Calculated properties

α-cristobalite SiO2(101) with 4.9 single silanols per nm², band of the bend of OH bonded to Si (mixed with the Si-O stretch of OH bonded to Si; the 3rd highest in wavenumber of 3 such; 2 modes per cell) at the reacting site after the step O-H* + Si(nPr)(OMe)3 → O-Si(OMe)3* + C3H8, 1.6 nm² cell by rev-vdW-DF2 (remark: not checked against measurements; the product may have lower forms) → surface-normal component of the infrared intensity per cell 100 km/mol
bare silicon (001) surface with a 2×1 reconstruction, band of the bend of SiH bonded to Ge and two Si (2 modes per cell) at the reacting site after the step Si2H6(g) → Si2H5* + H* (at the two atoms of one dimer (bare Si and bare Ge)), cell area 2.4 nm² by rev-vdW-DF2 (remark: not checked against measurements; the product may have lower forms) → surface-normal component of the infrared intensity per cell 0.3 km/mol